DFT results

| formula | space group | system | functional | remark | energy of substitution [eV] |
|---|---|---|---|---|---|
| ScMnNi4 | No. 216 | Li at the Ni position, 1 in 16 | DFT (r2SCAN) | - | 0.92 |
| manganese(II) selenide | No. 119 | Cu at the Mn position, 1 in 16 | mBEEF | doubtful: it includes the strain energy of another functional's geometry | 1.94 |
| wurtz-kesterite CZSiS | - | Sb at the Si position, 1 in 4 | hybrid DFT (HSE06) | doubtful: it includes the strain energy of another functional's geometry | 2.88 |
| PdCo3SiGe3 | Cm | Pt substituting for Pd, 1 in 4 | r²SCAN+SOC | doubtful: it includes the strain energy of another functional's geometry | -0.11 |
| Ti5Sn3 | No. 193 | Be at the Sn position, 1 in 12 | DFT (r2SCAN) | - | 1.09 |
| InGaSb2 | No. 21 | Hg at the In position, 1 in 8 | hybrid DFT (HSE06) | doubtful: it includes the strain energy of another functional's geometry | 0.18 |
| Sc3AlO6 | No. 12 | Y at the Sc position (5-fold site), 1 in 12 | r²SCAN+D3(BJ)-ATM | doubtful: it includes the strain energy of another functional's geometry | -0.50 |
| Fe3Te4 | R-3 | Cl substituting for Te (3-fold site), 1 in 16 | PET-OMat-S (machine-learned potential) | - | -0.70 |
| m-gallium(II) telluride | - | Cl at the Te position (site 3 of 3), 1 in 18 | r²SCAN+D3(BJ) | doubtful | 0.51 |
| MgBeSi2As4 | I-4 | In substituting for Si (site 2 of 2), 1 in 10 | hybrid DFT (HSE06) | doubtful: it includes the strain energy of another functional's geometry | 0.61 |
| SnSb2Te4 | No. 166 | Hf at the Sn position, 1 in 4 | DFT-PBEsol | doubtful: it includes the strain energy of another functional's geometry | -0.46 |
| Cd5Zn3S3Se5 | P3m1 | Te substituting for S (site 1 of 3), 1 in 9 | hybrid DFT (HSE06) | doubtful: it includes the strain energy of another functional's geometry | 0.27 |
| VMo3Ge5Si3 | Pm | Al substituting for Ge (site 1 of 5), 1 in 10 | MACE-MPA-0 (machine-learned potential) | - | -0.08 |
| φ-AgIn2 | No. 140 | Au at the Ag position, 1 in 8 | rMS-RPBEl | doubtful: it includes the strain energy of another functional's geometry | -0.45 |
| Ca3MgPd8 | No. 160 | Cd at the Ca position (next to 3 Ca, 1 Mg and 12 Pd), 1 in 12 | MACE-MPA-0 (machine-learned potential) | - | 1.33 |
| Ba3Zn2Sn2 | No. 12 | Y at the Ba position (8-fold site), 1 in 12 | DFT-PBEsol | - | 0.10 |